Simulation summary

r²SCAN gives a Ga atom (bonded to 4 O; 2.79 Å from the defect) at an O vacancy holding one H (charge -1; as H on metal; the missing O was bonded to 1 In, 1 Ga and 1 Zn; nearest metals Ga at 1.8 Å, Zn at 1.9 Å, In at 2.6 Å, Ga at 2.8 Å and Ga at 3.4 Å) in low-density amorphous InGaZnO$_{4}$ (5.53 g/cm³) (remark: such values missed their lab check; a learned potential made the glass; metals trap two of the electrons, and in HSE06 such forms are almost never as stable as charge +1) a ⁷¹Ga NMR quadrupolar coupling parameter C_Q of -16.1 MHz and a quadrupole asymmetry parameter η of 0.51.